Simulation summary

At the RPBE ΔSCF on r²SCAN+rVV10 geometries level, a surface Rh atom (bonded to 9 Rh, and to Cl of the adsorbate; 0.1 Å above the adsorbate-free surface's top heavy atom; one of 2 alike) beside intact adsorbed SiMe2Cl2 on pristine Rh(111) (θ = 1.01 nm⁻²) (remark: its lab check passed, but had no case like this; at best metastable, as a reacted form is lower) shows an EB(Rh 3d5/2) (EF = 0, calibrated to one experimental line) of 306.82 eV and a Rh 3d5/2 BE shift from the substrate signal of -0.40 eV.